DFT-r2SCAN gives rhombohedral Rh3InSnS2 (R-3m, No. 166) an occupation n_4d per Rh atom of 8.2, a band center ε_4d − E_VBM of occupied Rh states of -2.84 eV, an occupation n_5s per In atom of 1.2, a band center ε_5s − E_VBM of occupied In states of -5.78 eV, an occupation n_5p per In atom of 1.7 and a band center ε_5p − E_VBM of occupied In states of -3.68 eV.
DFT-r2SCAN predicts that ScZr2Ga (P4/mmm) has an occupation n_4p per Ga atom of 2.6 and a gallium 4p band centre (filled states only, Fermi level at zero) of -2.25 eV.
DFT-r2SCAN predicts that tetragonal Pd7GaAs2Te2 (I4/mmm, No. 139) has an occupation n_4s per As atom of 1.7, an arsenic 4s band centre (filled states only, Fermi level at zero) of -11.45 eV, an occupation n_4p per As atom of 3.4, an arsenic 4p band centre (filled states only, Fermi level at zero) of -3.71 eV, an occupation n_5s per Te atom of 1.8 and a tellurium 5s band centre (filled states only, Fermi level at zero) of -11.59 eV.
r2SCAN+rVV10 gives cubic CsLi3Sn4Br12 (Im-3, No. 204) an occupation n_5p per Cs atom of 6.0, a band center ε_5p − E_VBM of occupied Cs states of -8.63 eV, an occupation n_5s per Sn atom of 1.9, a band center ε_5s − E_VBM of occupied Sn states of -5.90 eV, an occupation n_5p per Sn atom of 1.5 and an occupation n_4p per Br atom of 5.5.